Within rev-vdW-DF2 on r2SCAN+rVV10 geometries, one HCl molecule in normal-density amorphous SiO₂ generated by bond switching (lowest-energy interstitial site of one cell, centre 3.19 Å from the nearest pristine host atom, shortest contact with the host H···O 1.95 Å) (remark: not checked against measurements; the glass is a bond-switching model) is found to have a solution energy (from the free gas, negative if bound) of -0.41 eV.